DFT results

With HSE06 on r²SCAN geometries, we obtain for a Ga atom (bonded to 4 O; 3.91 Å from the defect) at interstitial H (charge -1; as H on metal; nearest metals Ga at 1.5 Å, Ga at 2.6 Å, Ga at 2.7 Å, In at 2.8 Å and Ga at 3.1 Å) in amorphous In-Ga oxide (In:Ga = 1:5) (remark: such values missed their lab check; a learned potential made the glass; usually not the lowest form at this charge; includes a lasting rearrangement of the glass) a C_Q(⁷¹Ga) of 32.5 MHz.